Crystal; System; Method; Remark; Segregation energy relative to a substitutional site in bulk Si (negative = favorable segregation) [eV]
As substituting for Si at the Σ5 (210)[001] symmetric tilt grain boundary in diamond-cubic Si; substituting for Si 3.0 Å from the boundary plane, charge +1, one solute atom per 0.99 nm²; DFT-r2SCAN; "not checked against measurements; no finite-size charge correction"; 0.01